DFT results

r2SCAN+rVV10 shifted to the HSE06 gap gives KMgInCl4 (P21/m) a direct absorption onset at α = 1 μm⁻¹ of 4.86 eV, a calculated absorption onset energy minus bandgap of 0.22 eV, a direct absorption onset at α = 10 μm⁻¹ of 4.90 eV, a linear absorption coefficient (direct transitions, 589 nm) of 0.00 per μm and a photovoltaic efficiency limit of a 0.5 μm film from direct optical transitions of 0.0 %.